Calculated properties

Task: estimate the DD-PBE0 on HSE06 geometries result for Ca_i in silicon (Si) (charge 0, spin 1, about C3v symmetry) (remark: probably depends on the cell's size).
Answer: total net spin on calcium atoms 0.12 electrons and total net spin on silicon atoms 1.88 electrons

Task: estimate the HSE06 hybrid DFT result for the (Ca_Y–Hf_Y) defect complex in bixbyite yttrium oxide (charge +1, spin 1/2, on the Y site with 6 O at a mean 2.28 Å and the Y site with 6 O at a mean 2.28 Å, about C1 symmetry).
Answer: total net spin on calcium atoms 0.00 electrons, total net spin on hafnium atoms 0.00 electrons, total net spin on oxygen atoms 1.02 electrons and total net spin on yttrium atoms -0.02 electrons